DFT results

rMS-RPBEl predicts that AlHg3La [I4mm] has a heat of formation of -0.46 eV atom⁻¹. OFR2 predicts that ordered Sn0.5Ge0.2Si0.3 [Imm2] (remark: doubtful: it includes the strain energy of another functional's geometry) has a heat of formation of 0.12 eV atom⁻¹. HSE06 gives In3Al2GaP5Bi [Cm] a heat of formation of -0.35 eV atom⁻¹. PET-OMat-S (machine-learned potential) gives ordered TaW0.5Mo0.5C2 [Amm2] a heat of formation of -0.25 eV atom⁻¹. WC predicts that Au2ZnPt [I4/mmm] (remark: doubtful: it includes the strain energy of another functional's geometry) has a heat of formation of -0.22 eV atom⁻¹. SevenNet-l3i5 (machine-learned potential) predicts that W2ReV3P6 [P-31m] has a heat of formation of -0.55 eV atom⁻¹. r2SCAN+SOC predicts that Pt2NaS3 [R-3m] has a heat of formation of -0.73 eV atom⁻¹. PBEsol gives GaInAg [Ima2] a heat of formation of -0.01 eV atom⁻¹. mBEEF predicts that Pb3Sn2Se4Te [R3m] (remark: doubtful: it includes the strain energy of another functional's geometry) has a heat of formation of -0.41 eV atom⁻¹. RPA@r2SCAN predicts that AgTlTe [P-6m2] has a heat of formation of -0.22 eV atom⁻¹. Measurements on AgTlTe (Pnma) find a formation enthalpy of -63.6 kJ/mol, or -0.22 eV/atom (298 K, EMF). PBEsol gives CaWO4 [I41/a] a heat of formation of -2.70 eV atom⁻¹. In the lab, CaWO4 (I41/a) shows a formation enthalpy of -392.5 kcal/mol (298 K). SevenNet-0 (machine-learned potential) predicts that AlMgBa4 [P4/mmm] has a heat of formation of -0.09 eV atom⁻¹. rVV10 predicts that AuPtMg2Ba [I4mm] has a heat of formation of -0.76 eV atom⁻¹. HSE06 predicts that In3BAsSb3 [R3m] has a heat of formation of 0.09 eV atom⁻¹. r2SCAN+rVV10 gives In2Sc2AlN5 [R3m] (remark: doubtful: it includes the strain energy of another functional's geometry) a heat of formation of -1.16 eV atom⁻¹. MS1 predicts that Ni4YSi [Cmmm] has a heat of formation of -0.55 eV atom⁻¹. HSE06+D3(BJ) gives ordered Al0.25In0.5Ga0.25Te0.5Se0.25S0.25 [Cm] a heat of formation of -0.52 eV atom⁻¹. BEEF-vdW predicts that GaBrI2 [Cm] has a heat of formation of -0.83 eV atom⁻¹. MS1 gives Sn2SrBr5Cl [Cm] (remark: doubtful: it includes the strain energy of another functional's geometry) a heat of formation of -1.32 eV atom⁻¹. PET-OMat-S (machine-learned potential) gives ordered InP0.75Sb0.25 [R3m] a heat of formation of -0.16 eV atom⁻¹. MS-PBEl gives HfBa2OS3 [Immm] a heat of formation of -2.34 eV atom⁻¹. MACE-MPA-0 (machine-learned potential) gives Ru2Ni2GeSi [P4mm] a heat of formation of -0.32 eV atom⁻¹. r²SCAN gives indium(I) selenide [P-3m1] a heat of formation of -0.39 eV atom⁻¹. PBEsol predicts that AlCu2Sc3 [P4/mmm] has a heat of formation of -0.34 eV atom⁻¹. HSE06 gives ZnPdZrMg [F-43m] (remark: doubtful: it includes the strain energy of another functional's geometry) a heat of formation of -0.55 eV atom⁻¹. PBEsol gives FeZn [Pm-3m] a heat of formation of 0.12 eV atom⁻¹. PET-OMat-S+D3(BJ) (machine-learned potential) predicts that lithium aluminum disulfide [I-42d] has a heat of formation of -1.39 eV atom⁻¹. r²SCAN gives B2 FeCo [Pm-3m] a heat of formation of -0.23 eV atom⁻¹. vdW-DF2 predicts that Cu3AgPt2 [P4/mmm] (remark: doubtful: it includes the strain energy of another functional's geometry) has a heat of formation of 0.04 eV atom⁻¹. r²SCAN gives FeCoScGe2 [I-4m2] a heat of formation of -0.33 eV atom⁻¹. PBEsol gives TiAu3NaTe4 [P-43m] a heat of formation of -0.36 eV atom⁻¹. LDA gives ordered GaP0.2As0.2Sb0.6 [Imm2] (remark: doubtful: it includes the strain energy of another functional's geometry) a heat of formation of -0.19 eV atom⁻¹.